First-principles data

zirconia (ZrO2) (Ccce), Y substitutional on Zr (Y_Zr), +2% (110) epitaxial strain, dopant fraction 1/8 | LDA (remark: doubtful) | total magnetization of the cell: 0.459 μ_B | maximum site-projected spin moment: 0.030 μ_B
Ga3AlN3P (Cm), Zn substituting for Ga (site 3 of 3), 5.56% Zn | LDA (remark: doubtful) | total magnetization of the cell: 0.333 μ_B | maximum site-projected spin moment: 0.095 μ_B